Simulation summary

- InAl3P4 [P-43m], interstitial Fe, an ordered alloy: r²SCAN (remark: a lower state may be missing) m_loc(Fe), q = +1, PAW-sphere projection 2.61 μB, m_loc(Fe), q = 0, PAW-sphere projection 2.01 μB
- 2H-MoSe2, molybdenum-site iron (FeMo): r2SCAN+rVV10 m_loc(Fe), q = -1, PAW-sphere projection 2.61 μB, m_loc(Fe), q = -2, PAW-sphere projection 2.84 μB